DFT results

Compound; System; Functional; Remark; Transition-state energy relative to the separated reactants [eV]; ΔE‡ (from the adsorbed state) [eV]; Reaction energy from the separated reactants to the adsorbed products [eV]; Overall reaction energy, separated reactants to separated products [eV]
amorphous SiO2 with 4.1 OH per nm²; "reaction O-H* + MoO2Cl2 → O-MoO2Cl* + HCl at a full inhibitor layer of aniline (bound by aniline + OH* → C6H6N* + H2O; 3.4 per nm²), 1.45 nm² cell"; r2SCAN+rVV10; "not checked against measurements; one patch of a glass that a learned potential made; the slab has a lower form"; 1.05; 1.64; -0.12; 0.23